{"compound": "ordinary near-interface As–As bond in Al2O3/In0.5Ga0.5As(001) (As-terminated substrate)", "system": "1.2 Å into the In0.5Ga0.5As from interface 1, the upper As-terminated (001) face of In0.5Ga0.5As against Al2O3, total charge 0, reaction: among the atoms of As-As + HCl, a step that breaks As-As and As-H and forms As-As and As-H", "method": "r2SCAN+rVV10", "remark": "one path at one site in one model; a more direct path may be much lower; not checked against measurements", "energy of the transition state relative to the neutral site alone and HCl in the gas [eV]": 0.48}